Formula	Case	Functional	Bader charge on the Pb atom [e]	Hirshfeld spin moment of Pb [μ_B]	Total magnetic moment [μ_B]	Nearest-neighbor Pb–C distance [Å]
one Pb atom on free-standing graphene with a divacancy whose 4 rim atoms are each terminated by one H	in its adsorbed configuration	r²SCAN+rVV10	0.68	0.00	0	2.51